1. IrSr$_{2}$Zn (11$\bar{2}$0) surface (R3m), slab thickness = 15.1 Å: DFT-PBEsol surface energy γ 0.78 J m⁻²
2. Ba$_{2}$HgSb$_{2}$ (100) surface (Cmc2$_{1}$), slab thickness = 9.7 Å: DFT (r2SCAN) surface energy γ 0.54 J m⁻²
3. CoCrP$_{2}$ (010) surface (P2$_{1}$/m), slab thickness = 9.2 Å: PET-OMat-S (machine-learned potential) surface energy γ 1.79 J m⁻²
4. Ni$_{2}$PtZn$_{3}$Zr$_{3}$ (10$\bar{1}$0) surface (P$\bar{6}$2m), slab thickness = 12.0 Å: DFT (r2SCAN) surface energy γ 2.18 J m⁻²
5. MgNiTb (001) surface (Cmcm), slab thickness = 9.8 Å: SevenNet-0 (machine-learned potential) surface energy γ 0.89 J m⁻²
6. O$_{2}$Ta (010) surface (P2$_{1}$/c), slab thickness = 4.8 Å: DFT-PBEsol surface energy γ 1.32 J m⁻²
7. double perovskite La$_{2}$MgO$_{6}$Zr (010) surface, slab thickness = 8.6 Å: MACE-MPA-0 (machine-learned potential) surface energy γ 1.04 J m⁻²
8. AsO$_{6}$PbV (11$\bar{2}$0) surface (P312), slab thickness = 7.5 Å: DFT-PBEsol surface energy γ 0.50 J m⁻²
9. Co2Pt2NiAl (C2/m), (010) surface, 5.5 Å film: hybrid DFT (HSE06) (remark: doubtful: it includes the strain energy of another functional's geometry) surface energy γ 1.76 J m⁻²
10. LuB2C (Pbam), (100) surface, 13.3 Å film: PET-MAD-S 1.6 (machine-learned potential) surface energy γ 2.77 J m⁻²
11. Cu$_{2}$PdY$_{3}$ (101) surface (P4/mmm), slab thickness = 9.8 Å: r²SCAN+SOC surface energy γ 1.42 J m⁻²
12. CuPt$_{5}$ (010) surface (Cmmm), slab thickness = 5.8 Å: BEEF-vdW surface energy γ 1.74 J m⁻²
13. Na$_{2}$PtSe$_{2}$ (100) surface (Cmc2$_{1}$), slab thickness = 7.4 Å: r²SCAN-L (remark: doubtful: it includes the strain energy of another functional's geometry) surface energy γ 0.71 J m⁻²
14. Ir$_{2}$NiO$_{6}$ (100) surface (P4$_{2}$/mnm), slab thickness = 6.6 Å: PET-OMat-S (machine-learned potential) surface energy γ 1.56 J m⁻²
15. Ag$_{5}$Se (10$\bar{1}$0) surface (P$\bar{6}$2m), slab thickness = 8.7 Å: HISS (remark: doubtful: it includes the strain energy of another functional's geometry) surface energy γ 0.55 J m⁻²
16. FeHf$_{5}$Mn$_{4}$ (101) surface (P4/mmm), slab thickness = 12.2 Å: DFT-PBEsol surface energy γ 2.42 J m⁻²
17. AgAlO2 (I-42d), (110) surface, 8.7 Å film: hybrid DFT (HSE06) surface energy γ 1.37 J m⁻²
18. AsIrTe (001) surface (P2$_{1}$3), slab thickness = 9.2 Å: mBEEF (remark: doubtful: it includes the strain energy of another functional's geometry) surface energy γ 1.10 J m⁻²
19. Ni$_{2}$Si$_{2}$TiW (100) surface (P2$_{1}$/m), slab thickness = 12.1 Å: hybrid DFT (HSE06) (remark: doubtful: it includes the strain energy of another functional's geometry) surface energy γ 2.86 J m⁻²
20. B$_{2}$V$_{3}$ (100) surface (P4/mbm), slab thickness = 11.4 Å: PET-OMat-S (machine-learned potential) surface energy γ 3.76 J m⁻²
21. Ge$_{2}$IrLa (001) surface (Cmcm), slab thickness = 4.4 Å: DFT (r2SCAN) surface energy γ 1.09 J m⁻²
22. KLiTe$_{2}$Zn (100) surface (I$\bar{4}$m2), slab thickness = 17.3 Å: DFT (r2SCAN) surface energy γ 0.39 J m⁻²
23. NaO (100) surface (Immm), slab thickness = 12.5 Å: rev-vdW-DF2 (remark: doubtful: it includes the strain energy of another functional's geometry) surface energy γ 0.72 J m⁻²
24. Co$_{3}$Cu (11$\bar{2}$0) surface (R$\bar{3}$m), slab thickness = 3.7 Å: DFT-PBEsol surface energy γ 2.65 J m⁻²
25. Al$_{4}$NiPtRu$_{2}$ (110) surface (P4/mmm), slab thickness = 6.4 Å: HSE12 (remark: doubtful: it includes the strain energy of another functional's geometry) surface energy γ 2.19 J m⁻²
26. B$_{2}$CoMn (010) surface (Pmc2$_{1}$), slab thickness = 11.9 Å: DFT-PBEsol surface energy γ 3.47 J m⁻²
27. Hf2S (P-3m1), (11-20) surface, 10.3 Å film: optB88-vdW (remark: doubtful: it includes the strain energy of another functional's geometry) surface energy γ 1.91 J m⁻²
28. GeLaRh (11$\bar{2}$0) surface (P6$_{3}$/mmc), slab thickness = 8.5 Å: DFT (r2SCAN) surface energy γ 1.24 J m⁻²
29. BaCINO (001) surface (Pnma), slab thickness = 17.7 Å: DFT (LDA) (remark: doubtful: it includes the strain energy of another functional's geometry) surface energy γ 0.44 J m⁻²
30. Al$_{3}$PtTi$_{2}$ (010) surface (Cmmm), slab thickness = 12.0 Å: hybrid DFT (HSE06) (remark: doubtful: it includes the strain energy of another functional's geometry) surface energy γ 2.05 J m⁻²
31. AlCsTe$_{2}$ (101) surface (I4/mcm), slab thickness = 13.9 Å: hybrid DFT (HSE06) surface energy γ 0.20 J m⁻²
32. Au$_{4}$CuGa$_{2}$ (010) surface (Pbam), slab thickness = 12.0 Å: SevenNet-l3i5 (machine-learned potential) surface energy γ 0.74 J m⁻²